According to r²SCAN+D3(BJ), neutral Vac_Sr in monoclinic strontium scandium ruthenium oxide (Sr₂ScRuO₆) [C2/m, no. 12] (30 atoms per supercell, pure elements as reference) (remark: not the ground state; doubtful: it includes the strain energy of another functional's geometry) has an energy of formation of 8.7 eV.
According to DFT-r2SCAN, the point defect Ni<sub>Fe</sub><sup>0</sup> (next to 4 Fe, 4 Ni and 4 Pd) in Fe<sub>3</sub>PtPdNi<sub>3</sub> [P4mm] (32 atoms/cell) has an average DOS within approximately ±0.4 eV of the Fermi level of 0.772 states/eV per atom, a spin polarisation of the electronic states near the Fermi level of -63.60 %, a total spin magnetic moment of the cell of 45.77 μ_B and a largest single-site spin moment (m<sub>max</sub>) of 3.267 μ_B.
According to HISS, an ultrathin sheet of YSI [Pmmn] (1L) has a calculated min. direct gap of 4.243 eV and a hole effective mass m<sub>h</sub>* harmonically averaged over directions of 0.452 m_0.
At the DFT-HSE06 level, the point defect In<sub>Mg</sub> in Mg<sub>2</sub>Ga<sub>5</sub> [I4/mmm] (substitution level 1/12) shows an average DOS within approximately ±0.4 eV of the Fermi level of 0.213 states/eV per atom.
According to PET-OMAD-S (machine-learned potential), MgTiAu4 [P4/mmm] has a ΔE<sub>f</sub> of -0.5 eV per atom.
At the DFT-r2SCAN level, an InAl<sub>2</sub>BAs<sub>4</sub>(11-20) slab [R3m] (9.8 Å thin film) shows a surface energy σ of 0.5 J m-2.
At the DFT-PBEsol level, In<sub>2</sub>AlGa<sub>2</sub>As<sub>4</sub>Bi [C222<sub>1</sub>] shows a ΔE<sub>f</sub> of -0.2 eV per atom.
At the r²SCAN+rVV10 level, the point defect Te<sub>Bi</sub> (site 1 of 2) in BiAs<sub>2</sub>S<sub>4</sub> [P1] (substitution level 1/4) shows a calculated max. energy gap near E<sub>F</sub> of 0.978 eV and a calculated energy of the lowest unoccupied state relative to the highest occupied state of 0.000 eV.
At the DFT-HSE06 level, PdPbF<sub>6</sub> [R-3m] shows an average volume per atom of 14 Å3/atom.
At the DFT-PBEsol level, TaNb7 [I4/mmm] shows a bulk modulus K of 186 GPa.
At the HISS level, Ca4CdAg3 [Im-3m] shows an average DOS within approximately ±0.4 eV of the Fermi level of 0.588 states/eV per atom and a mixing energy relative to CaAg and CaCd in the Pm-3m structure of 15.02 meV per atom.
At the DFT-PBEsol level, a (100) film of ZrPd2Cu (about 8 Å thick ({110} on the underlying tetragonal axes)) shows a length of lattice vector a of 3.945 Å, a b lattice parameter of 7.795 Å, an average nearest-neighbor distance of 2.720 Å and a thickness between the outermost atoms of 5.917 Å.
According to r²SCAN+rVV10, an ultrathin sheet of VMoNbS<sub>6</sub> has an ionization energy of 6.0 eV.
According to DFT-r2SCAN, the point defect C<sub>i</sub><sup>0</sup> in MnAu<sub>5</sub>Cu [P4/mmm] (28 atoms/cell) has a displacement d<sub>max</sub> of the most displaced host atom of 0.233 Å.
At the SevenNet-l3i5 (machine-learned potential) level, GdNi<sub>4</sub>As<sub>2</sub> [P4<sub>2</sub>/mnm] shows a stiffness matrix element C44 of 57.55 GPa, a VRH Poisson's ratio of 0.348, a longitudinal sound speed in the polycrystalline material of 4.838 km s⁻¹, a transverse acoustic velocity v<sub>T</sub> in polycrystalline form of 2.337 km s⁻¹ and a θ<sub>D</sub>^el of 322.6 K.
According to optPBE-vdW, Sr<sub>2</sub>IrPtSi<sub>2</sub> [P-4m2] (remark: doubtful: it includes the strain energy of another functional's geometry) has a mixing energy relative to SrIrSi and SrPtSi in the P4/nmm structure of -0.457 meV per atom.